Calculations on gaseous Te(tBu)Cl (name: (tert-butyl)chlorotellurium) with binary-encounter-Bethe (BEB) theory on Hartree-Fock orbitals with an ωB97M-V threshold (remark: this method missed its lab check) yield a peak total electron-impact ionization cross section of 18.6 Å².
With r2SCAN, we obtain for W_Al in 2H-aluminium nitride (total magnetic moment 0 μB for q = +3 and 1 μB for q = +2) (remark: this method missed its lab check) a transition level above valence band (+3/+2) of 1.18 eV and a transition level below conduction band (+3/+2) of 3.72 eV.
Calculations on α-Ga2O3 (R-3c) with Cl on 4.17% of the O sites (2.6×10²¹ cm⁻³) (periodic array of neutral dopants, at the undoped r2SCAN lattice, no spin-orbit coupling) with LAK on r2SCAN geometries (remark: not checked against measurements) yield a dopant scattering potential for electrons (rms matrix element times cell volume, between states 0.86 Å⁻¹ apart and 1.91 eV from the band edge) of 5 eV Å³.
Calculations on a short-circuited RuO2(100)/Hf0.5Zr0.5O2(001)/RuO2(100) capacitor with a polar Pca2_1 film and O-terminated electrodes (8 cation planes thick, ordered alloy, rutile RuO2 strained to fit the film, abrupt single-domain model, polarization counted from cubic fluorite, with 1/2 N added for each outermost cation at its top interface, at the top electrode) with r2SCAN+rVV10 (remark: this method missed its lab check; sensitive to spin; includes any change in the interface's bonding) yield a change in the electron barrier on polarization switching (pointing away from the electrode minus toward it) of 0.05 eV and an effective screening length of 0.005 Å.
Calculations on N on S's site in Ge4SeS3 [P-1] (an ordered alloy, on the 2i site with 3 Ge neighbours at a mean 2.44 Å) with HSE06 (remark: may be too deep; a lower state may be missing; not checked against measurements) yield an emission width at 300 K (electron capture at charge 0) of 0.36 eV.
With HSE06 on r2SCAN geometries, we obtain for an O atom (bonded to 1 Ga and 2 Zn; 3.13 Å from the defect) at interstitial H (charge -1; as a hydroxyl; nearest metals Ga at 2.3 Å, Zn at 2.4 Å, Zn at 2.6 Å, Zn at 2.7 Å and Zn at 2.9 Å) in amorphous Ga-Zn-O with Ga:Zn = 1:1 (remark: such values missed their lab check; a learned potential made the glass; metals trap two of the electrons) a quadrupole coupling C_Q of ¹⁷O of 5.60 MHz.
With HSE06, we obtain for V_O with 2 added H near the m-HfO2(001)/a-SiO2 interface (0.2 Å from interface 1, on the monoclinic HfO2 side) (remark: one site in one model; one charge is only metastable; the passivant doesn't stay bonded at the defect; the defect moves or rebonds away from this site; a nearby site is lower; a lower state of another sort isn't counted; this method missed its lab check) a transition level above valence band of monoclinic HfO2 (+4/+3) of 5.80 eV.
Calculations on inward diffusion of Cl at the Si-terminated tetragonal MoSi2(112) surface (1.2 Cl atoms/nm², from its most stable site on the surface to that up to 2.15 Å deep) with RPBE + harmonic transition-state theory on rescaled rev-vdW-DF2 geometries and vibrations (remark: not checked against measurements; a lower route may have been missed; rough, as the saddle is mainly a motion of other atoms; the saddle leads to a state with a displaced host atom) yield a log10 of the rate constant in s⁻¹ (200 °C) of -81.3, a log10 of the rate constant in s⁻¹ (300 °C) of -65.1 and a log10 of the rate constant in s⁻¹ (400 °C) of -53.7.
Calculations on wurtzite AlN with 4.17% Sr and 4.17% Si on the cation sublattice (0 GPa, one Al44Sr2Si2N48 quasirandom supercell, lowest of the unconstrained ferroelectric switching paths found, 48 formula units) with HSE06 on r2SCAN+rVV10 geometries yield a theoretical band gap (at the transition state) of 4.2 eV.
Calculations on the reaction AlClI* → AlCl* + I* on Al-terminated Ni2Al3(10-11) with optB88-vdW//rev-vdW-DF2 (remark: this method puts whole depositions too far uphill) yield a reaction energy (each species adsorbed separately) of -0.51 eV.
Calculations on Ni(EtCp)2 adsorbed on Al-terminated NiAl(100) with rev-vdW-DF2 (remark: this method missed its lab check) yield an adsorption energy (negative if bound) of -2.34 eV and a formation energy (against Ni(s), CH4(g) and H2(g)) of 12.78 eV.
Calculations on an In atom (bonded to 5 O at 2.04 to 2.17 Å) in amorphous In-Ga-Zn-O (In:Ga:Zn = 5:1:6) (quenched, defect-free, sample ID 6) with LAK on r2SCAN geometries (remark: such values missed their lab check, which had only other elements; a learned potential made the glass) yield a quadrupole coupling C_Q of ¹¹⁵In of 42 MHz.